Hf2Sn2Se3S5 (Cm) was studied in HSE06+D3(BJ), where its ΔE_f equals -1.15 eV/atom.
Ba2Te3S (P1) was studied in optB88-vdW (remark: doubtful: the gap is so narrow that the bands may be crossed or inverted), where its calculated electronic band gap equals 0.03 eV.
Within r2SCAN, Bi2ScInO (P4/mmm) is found to have a density of states within about 0.2 eV of the Fermi energy of 0.440 states/eV per atom.
LaCuGa2Al (Imm2) was studied in SevenNet-l3i5 (machine-learned potential), where its bulk elastic modulus equals 76 GPa.